Simulation summary

crystal; symmetry; method; result
Zr4NiSi4; C2/m, #12; DFT (r2SCAN); "electrons per atom (filled shells, Zr 4d) 3.2; band centre from the Fermi level (filled shells, Zr 4d) -2.19 eV; electrons per atom (filled shells, Ni 3d) 8.8; band centre from the Fermi level (filled shells, Ni 3d) -2.43 eV; electrons per atom (filled shells, Si 3p) 2.9; band centre from the Fermi level (filled shells, Si 3p) -3.65 eV"
Sc5Mg2RuRh2; P4/mbm; DFT (r2SCAN); "electrons per atom (filled shells, Sc 3d) 1.9; band centre from the Fermi level (filled shells, Sc 3d) -1.90 eV; electrons per atom (filled shells, Ru 4d) 7.6; band centre from the Fermi level (filled shells, Ru 4d) -2.05 eV; electrons per atom (filled shells, Rh 4d) 8.6; band centre from the Fermi level (filled shells, Rh 4d) -2.79 eV"
ZrCu3Zn2; P63/mmc; DFT (r2SCAN); "electrons per atom (filled shells, Zr 4d) 3.4; band centre from the Fermi level (filled shells, Zr 4d) -2.12 eV; electrons per atom (filled shells, Cu 3d) 9.7; band centre from the Fermi level (filled shells, Cu 3d) -3.32 eV; electrons per atom (filled shells, Zn 3d) 10; band centre from the Fermi level (filled shells, Zn 3d) -7.37 eV"
LaIrCuAl5; Imm2, #44; DFT (r2SCAN); "electrons per atom (filled shells, Cu 3d) 9.7; band centre from the Fermi level (filled shells, Cu 3d) -4.16 eV; electrons per atom (filled shells, Al 3p) 2.2; band centre from the Fermi level (filled shells, Al 3p) -3.66 eV"
ordered Ta2Ge0.5Si0.5; P4/mcc, #124; DFT (r2SCAN); "electrons per atom (filled shells, Si 3p) 2.9; band centre from the Fermi level (filled shells, Si 3p) -4.64 eV"
Ti10AuSn6; P-31m, #162; DFT (r2SCAN); "electrons per atom (filled shells, Sn 5p) 3.2; band centre from the Fermi level (filled shells, Sn 5p) -2.89 eV"
K4TcO5; I4; DFT (r2SCAN); "electrons per atom (filled shells, K 3p) 5.9; band centre from the valence band top (filled shells, K 3p) -14.27 eV; electrons per atom (filled shells, Tc 4d) 4.4; band centre from the valence band top (filled shells, Tc 4d) -5.80 eV; electrons per atom (filled shells, O 2p) 5.0; band centre from the valence band top (filled shells, O 2p) -3.74 eV"
FeGeOTe; P212121, #19; DFT (r2SCAN); "electrons per atom (filled shells, O 2p) 5.1; band centre from the valence band top (filled shells, O 2p) -5.60 eV; electrons per atom (filled shells, Te 5s) 1.8; band centre from the valence band top (filled shells, Te 5s) -11.51 eV; electrons per atom (filled shells, Te 5p) 4.5; band centre from the valence band top (filled shells, Te 5p) -2.94 eV"
Ca2LaTaO6; Pc, #7; DFT (r2SCAN); "electrons per atom (filled shells, La 5d) 1.2; band centre from the valence band top (filled shells, La 5d) -2.23 eV; electrons per atom (filled shells, La 4f) 0.2; band centre from the valence band top (filled shells, La 4f) -1.28 eV; electrons per atom (filled shells, Ta 5d) 2.3; band centre from the valence band top (filled shells, Ta 5d) -3.15 eV"
PdGeSbO6; C2/c, #15; DFT (r2SCAN); "electrons per atom (filled shells, Pd 4d) 8.1; band centre from the valence band top (filled shells, Pd 4d) -3.14 eV; electrons per atom (filled shells, Ge 4s) 0.6; band centre from the valence band top (filled shells, Ge 4s) -8.62 eV; electrons per atom (filled shells, Ge 4p) 0.9; band centre from the valence band top (filled shells, Ge 4p) -5.53 eV"
Na2InAcI6; R3, #146; r2SCAN+rVV10; "electrons per atom (filled shells, I 5p) 5.4; band centre from the valence band top (filled shells, I 5p) -1.86 eV"
CeYO2S; P3m1, #156; DFT (r2SCAN); "electrons per atom (filled shells, O 2p) 4.8; band centre from the valence band top (filled shells, O 2p) -4.93 eV; electrons per atom (filled shells, S 3p) 4.8; band centre from the valence band top (filled shells, S 3p) -3.89 eV"
K2NpIr3O12; R-3m; DFT (r2SCAN); "electrons per atom (filled shells, Ir 5d) 6.2; band centre from the Fermi level (filled shells, Ir 5d) -4.69 eV; electrons per atom (filled shells, O 2p) 4.7; band centre from the Fermi level (filled shells, O 2p) -3.72 eV"
Y3Si5; Fdd2, #43; DFT (r2SCAN); "electrons per atom (filled shells, Y 4d) 2.3; band centre from the Fermi level (filled shells, Y 4d) -2.64 eV; electrons per atom (filled shells, Si 3p) 2.9; band centre from the Fermi level (filled shells, Si 3p) -3.53 eV"
K2TcN3; Cmcm, #63; DFT (r2SCAN); "electrons per atom (filled shells, K 3p) 6.0; band centre from the valence band top (filled shells, K 3p) -13.23 eV; electrons per atom (filled shells, Tc 4d) 4.6; band centre from the valence band top (filled shells, Tc 4d) -4.22 eV; electrons per atom (filled shells, N 2p) 4.1; band centre from the valence band top (filled shells, N 2p) -2.16 eV"
K2VBr4Cl2; C2/m, #12; r2SCAN+U+rVV10; "electrons per atom (filled shells, K 3p) 6.0; band centre from the valence band top (filled shells, K 3p) -12.17 eV; electrons per atom (filled shells, V 3d) 3.4; band centre from the valence band top (filled shells, V 3d) -2.52 eV; electrons per atom (filled shells, Br 4p) 5.5; band centre from the valence band top (filled shells, Br 4p) -1.47 eV"
ordered Hf0.2Zr0.8; Imma, #74; DFT (r2SCAN); "electrons per atom (filled shells, Hf 5d) 2.9; band centre from the Fermi level (filled shells, Hf 5d) -1.46 eV; electrons per atom (filled shells, Zr 4d) 3.1; band centre from the Fermi level (filled shells, Zr 4d) -1.44 eV"
YAg4Au; F-43m, #216; DFT (r2SCAN); "electrons per atom (filled shells, Y 4d) 2.2; band centre from the Fermi level (filled shells, Y 4d) -2.44 eV; electrons per atom (filled shells, Ag 4d) 9.8; band centre from the Fermi level (filled shells, Ag 4d) -5.05 eV; electrons per atom (filled shells, Au 5d) 9.7; band centre from the Fermi level (filled shells, Au 5d) -4.11 eV"
CoNiRh4Ga2; P4/mmm, #123; DFT (r2SCAN); "electrons per atom (filled shells, Ga 4s) 1.2; band centre from the Fermi level (filled shells, Ga 4s) -7.33 eV; electrons per atom (filled shells, Ga 4p) 2.3; band centre from the Fermi level (filled shells, Ga 4p) -4.02 eV"
Hf3Cu2Al4; C2/m, #12; DFT (r2SCAN); "electrons per atom (filled shells, Hf 5d) 3.2; band centre from the Fermi level (filled shells, Hf 5d) -2.22 eV; electrons per atom (filled shells, Cu 3d) 9.7; band centre from the Fermi level (filled shells, Cu 3d) -3.50 eV; electrons per atom (filled shells, Al 3p) 2.4; band centre from the Fermi level (filled shells, Al 3p) -3.09 eV"
SrRhGe3; I4mm, #107; DFT (r2SCAN); "electrons per atom (filled shells, Rh 4d) 8.5; band centre from the Fermi level (filled shells, Rh 4d) -2.79 eV; electrons per atom (filled shells, Ge 4s) 1.5; band centre from the Fermi level (filled shells, Ge 4s) -8.33 eV; electrons per atom (filled shells, Ge 4p) 2.8; band centre from the Fermi level (filled shells, Ge 4p) -3.12 eV"
cesium hexachloroantimonate; C2/c, #15; r2SCAN+rVV10; "electrons per atom (filled shells, Cs 5p) 6.0; band centre from the valence band top (filled shells, Cs 5p) -5.65 eV; electrons per atom (filled shells, Sb 5s) 1.3; band centre from the valence band top (filled shells, Sb 5s) -9.99 eV; electrons per atom (filled shells, Sb 5p) 2.2; electrons per atom (filled shells, Cl 3p) 5.4"
SrCaGe3; Cmcm, #63; DFT (r2SCAN); "electrons per atom (filled shells, Ge 4s) 1.6; band centre from the Fermi level (filled shells, Ge 4s) -8.41 eV; electrons per atom (filled shells, Ge 4p) 3.3; band centre from the Fermi level (filled shells, Ge 4p) -2.63 eV"
Sc2Pt2Zn; P4/mbm, #127; DFT (r2SCAN); "electrons per atom (filled shells, Sc 3d) 1.9; band centre from the Fermi level (filled shells, Sc 3d) -2.83 eV; electrons per atom (filled shells, Pt 5d) 9.1; band centre from the Fermi level (filled shells, Pt 5d) -3.78 eV; electrons per atom (filled shells, Zn 3d) 10; band centre from the Fermi level (filled shells, Zn 3d) -7.36 eV"